Computed values

Within r2SCAN, W3TiTa (space group I4mm) is found to have a mass per unit volume of 15.95 g cm⁻³, an average nearest-neighbor distance of 2.733 Å, a lattice parameter a of 3.192 Å, a c-axis length of 15.95 Å and a mean bond length between the Ti site and its 8 nearest neighbours of 2.772 Å.
Within LDA, Al2B3N4P (space group Imm2) is found to have a CBM effective mass of 0.51 mₑ.
Within r2SCAN, Cu2Al3 (space group P-3m1) (on the lattice of Ru2Al3) is found to have a lowest optical phonon frequency at Γ (imaginary shown as negative) of 109.0 cm⁻¹.
B3N2P (space group Imm2) (biaxial ε∥ = -1%, (100) plane) was studied in PET-MAD-S 1.6 (machine-learned potential), where its elastic strain energy equals 3.240 meV per atom and its mean in-plane stress (negative in compression) equals -6.970 GPa.
Within r2SCAN, WNb2 (space group P-1) is found to have a mass per unit volume of 11.93 g cm⁻³, an average nearest-neighbor distance of 2.770 Å, a lattice parameter a of 2.809 Å, a lattice constant b of 5.405 Å, a c-axis length of 7.073 Å and a mean bond length between the Nb site and its 8 nearest neighbours of 2.819 Å.
Nb2Ta2CN (space group P3m1) (biaxial ε∥ = +1%, (0001) plane) was studied in r2SCAN, where its lattice strain Δd/d0 of the (0001) planes equals -0.727 %.
SnGe4Se4Te (space group R3m) was studied in r2SCAN (remark: without LO-TO splitting), where its highest Γ-point phonon frequency equals 204 cm⁻¹.
CuAgSn8 (space group C222) was studied in MACE-MPA-0 (machine-learned potential), where its volume equals 25.5 Å³ per atom.
Within PET-OMat-S (machine-learned potential), TiHfZnMgN4 (space group P2/m) is found to have a bulk modulus B0 of 195 GPa.
NaCsGe2H6 (space group Pm) was studied in r2SCAN, where its volume equals 20.0 Å³ per atom.
Within r2SCAN, NiZr3O (space group Cmcm) (under biaxial strain of +1.5% in the (010) plane, other dimensions fixed) (remark: without LO-TO splitting) is found to have a highest Γ-point phonon frequency of 399 cm⁻¹.
Re3SnGe2 (space group P6/mmm) was studied in r2SCAN, where its mass per unit volume equals 12.58 g cm⁻³, its average nearest-neighbor distance equals 2.640 Å, its lattice parameter a equals 5.478 Å, its c-axis length equals 4.177 Å and its mean bond length between the Re site and its 10 nearest neighbours equals 2.691 Å.
Sr3Ra3S2O4 (space group P-1) was studied in PET-MAD-S 1.6+D3(BJ) (machine-learned potential), where its volume equals 25.6 Å³ per atom.
Within WC, GaHgPdBa (space group R3m) (remark: without LO-TO splitting) is found to have a highest Γ-point phonon frequency of 180 cm⁻¹.
Within r2SCAN, Cu3Sn4 (space group C2/m) (+3.38% shear strain between [100] and [010]) is found to have a lowest optical phonon frequency at Γ (imaginary shown as negative) of 66.86 cm⁻¹.
Within HISS+SOC, 4H(a)-tantalum(IV) selenide (under biaxial strain of -3% in the (0001) plane, other dimensions fixed) is found to have a DOS within ~0.4 eV of EF of 0.440 states/eV per atom.
Al2Mn (space group P4/mmm) was studied in HSE06, where its DOS within ~0.4 eV of EF equals 0.345 states/eV per atom, its spin polarisation of the electronic states near the Fermi level equals -17.25 % and its highest spin moment of any atom equals 3.587 μ_B.
Within r2SCAN, WNaCsCl6 (space group P312) is found to have a volume of 33.9 Å³ per atom.
Bi6In3CaSr2 (space group C2/m) (strained +1.5% in shear between [001] and [010]) was studied in r2SCAN, where its average nearest-neighbor distance equals 3.384 Å, its shortest center-to-vertex distance in the Sr coordination polyhedron equals 3.500 Å and its maximum first-shell bond length around strontium equals 3.620 Å.
MoV2TiO6 (space group R3) (biaxial ε∥ = -2.4%, (11-20) plane) was studied in PET-OMat-S (machine-learned potential), where its elastic strain energy equals 13.39 meV per atom and its mean in-plane stress (negative in compression) equals -6.936 GPa.
Within r2SCAN, SnHfGe2O8 (space group Pmmm) (remark: without LO-TO splitting) is found to have a highest Γ-point phonon frequency of 826 cm⁻¹.
PbGeSTe (space group Cm) was studied in PBEsol, where its mass per unit volume equals 7.046 g cm⁻³, its average nearest-neighbor distance equals 2.744 Å, its lattice parameter a equals 7.296 Å, its lattice constant b equals 4.156 Å, its c-axis length equals 13.89 Å and its ∠(a, c) of the conventional cell equals 100.4 °.
CdMgSSe (space group P3m1) was studied in PET-OMat-S (machine-learned potential), where its volume equals 26.4 Å³ per atom.
Within r2SCAN+SOC, AuPdRhZr (space group Pmmm) (+1.6% axial strain along [010] at fixed cross-section) is found to have a DOS within ~0.2 eV of EF of 0.204 states/eV per atom, an average Fermi velocity of 3.549 10⁵ m/s, an elastic strain energy of 3.758 meV per atom and an applied uniaxial stress (σ > 0 for tension) of 4.423 GPa.
Within r2SCAN, PtWZr6 (space group I4/mmm) is found to have a calculated E_gap of 0.00 eV.
Within rVV10, Sn3Ti2S4Se6 (space group P3m1) (remark: without LO-TO splitting) is found to have a highest Γ-point phonon frequency of 317 cm⁻¹.
Within r2SCAN+D3(BJ)-ATM, GaAg2LaS4 (space group I-4) is found to have a formation enthalpy of -1.05 eV atom⁻¹.
Au2PdBa (space group R-3m) was studied in r2SCAN, where its DOS within ~0.2 eV of EF equals 0.509 states/eV per atom, its average Fermi velocity equals 5.868 10⁵ m/s, its directionally averaged bare plasma frequency equals 5.179 eV, its in-plane Drude plasma frequency equals 6.063 eV, its unscreened plasma frequency along c equals 2.632 eV and its ⟨ρλ⟩ (orientational average) equals 13.96 10⁻¹⁶ Ω m².
GaIr2Ta (space group P4/mmm) was studied in PBEsol, where its ⟨ρλ⟩ (orientational average) equals 9.347 10⁻¹⁶ Ω m², its (ρλ)_ab equals 8.698 10⁻¹⁶ Ω m², its bulk resistivity × MFP, c direction equals 10.99 10⁻¹⁶ Ω m², its VRH Poisson's ratio equals 0.302, its longitudinal sound velocity vl (polycrystalline) equals 4.937 km/s and its vt (polycrystal) equals 2.630 km/s.
Within r2SCAN, BaSr2SnO (space group P4/mmm) is found to have a volume of 29.2 Å³ per atom.
Within SevenNet-0 (machine-learned potential), Cd3SSeTe (space group Cm) is found to have a formation enthalpy of -0.57 eV atom⁻¹.
Within r2SCAN+SOC, Tl2ZnSiP4 (space group I-42m) (remark: doubtful) is found to have a CBM effective mass of 0.14 mₑ.